{"compound": "Sc2HfCu", "space_group": "P4/mmm, No. 123", "method": "BEEF-vdW", "lowest optical phonon at the zone centre (negative if imaginary) [cm⁻¹]": 103.1}
{"compound": "SnSi3", "space_group": "Pmmn, No. 59", "method": "DFT-LDA", "lowest optical phonon at the zone centre (negative if imaginary) [cm⁻¹]": 69.04}
{"compound": "CdMgS2", "space_group": "Pmn21", "system": "+1.2% uniaxial strain along [001]", "method": "GGA-PBEsol", "lowest optical phonon at the zone centre (negative if imaginary) [cm⁻¹]": 49.07, "mean electronic relative permittivity": 5.061, "long-wavelength refractive index (mean over directions)": 2.250}
{"compound": "Cs2ThAu2Se4", "space_group": "C2/m", "method": "GGA-PBEsol", "lowest optical phonon at the zone centre (negative if imaginary) [cm⁻¹]": 25.46}